First-principles data

At the DFT-r2SCAN level, orthorhombic Fe5Rh [Cmmm] shows a closest Fe–Fe contact distance of 2.49 Å and a first-neighbor distance r(Fe–Rh) of 2.52 Å.
At the DFT-r2SCAN level, monoclinic Cs(BF4)2 [C2/m] shows a zz component of the Cs electric-field-gradient tensor in its principal axis system of -2.60 ×10²¹ V/m², a (V_xx − V_yy)/V_zz at the Cs site of 0.67, a magnitude of e²qQ/h at the Cs site of 0.216 MHz, a highest Cs NQR frequency of 0.044 MHz, a zz component of the B electric-field-gradient tensor in its principal axis system of 1.18 ×10²¹ V/m² and a (V_xx − V_yy)/V_zz at the B site of 0.08.
According to DFT-r2SCAN, monoclinic YScNi2Sb2 [Pm] has an avg. Bader vol. (Y) of 15.1 Å3, an avg. Bader vol. (Sc) of 11.5 Å3, an avg. Bader vol. (Ni) of 16.9 Å3 and an avg. Bader vol. (Sb) of 29.6 Å3.
At the r2SCAN+rVV10 level, C12H6N4 [P-1] shows an elastic tensor component C11 of 17.9 GPa, an elastic tensor component C12 of 5.8 GPa, an elastic tensor component C13 of 12.3 GPa, an elastic tensor component C22 of 17.6 GPa, an elastic tensor component C23 of 17.8 GPa and an elastic tensor component C33 of 97.2 GPa.
At the DFT-r2SCAN level, orthorhombic La3Co [Pnma] shows a worst-axis resistivity scaling figure of merit ρ_0 × λ of 39.6 ×10⁻¹⁶ Ω m² and a transport spin polarization of 22 %.
According to DFT-r2SCAN, monoclinic KBe2ScF8 [C2/m] has a formation energy from the elements of -3.69 eV atom⁻¹.
According to DFT-r2SCAN, MnFe3 [Imm2] has a Mn 3d partial density of states at the Fermi level per eV per Mn atom of 0.31 and a Fe 3d partial density of states at the Fermi level per eV per Fe atom of 0.57.
According to r2SCAN shifted to the HSE06 gap, trigonal Rb2LiIrH6 [P-3m1] has a static index of refraction (electronic only) of 1.75, a high-frequency dielectric constant ε_∞ of 3.07, a refractive index at 589 nm of 1.79, a Δn (long-wavelength limit) of 0.033, a refractive-index anisotropy at 589 nm of 0.039 and an Abbe number of 30.